ZnO (P6₃mc), B4 structure, biaxial tension with εxx = εyy and σzz = 0, z ⊥ (10-10) by r²SCAN -> biaxial modulus (at small strain) 190 GPa